{"compound": "the gas-phase reaction CH2CHOH → CH2CHO + H", "method": "a collision-limit estimate on PBE0-D3(BJ) with Lindemann falloff", "remark": "not checked against measurements", "log k upper limit (base 10, k in s⁻¹) at 300 °C and 100 Pa N2": -15.1}